Computed values

Within ωB97M-V//ωB97X-D3(BJ), gaseous RhO(Me-amd)(CO)2 (Me-amd: N,N'-dimethylacetamidinate) (remark: a species has a lower, rearranged form) is found to have a singlet–triplet energy difference (triplet minus singlet) of 4.7 kJ/mol.
gaseous Ni(SiCl3)Cl was studied in r2SCAN-D4//ωB97X-D3(BJ), where its singlet–triplet energy difference (triplet minus singlet) equals 41.4 kJ/mol.